formula & symmetry & theory & mean atomic volume [Å3/atom] \\
\hline
ordered Ba0.5Sr0.5TaO3 & Amm2, No. 38 & PBE & 13.7 \\